Simulation summary

* UAs2 in P4/nmm: BLYP (remark: in its own antiferromagnetic order) magnetic moment per atom 0.0 μ_B/atom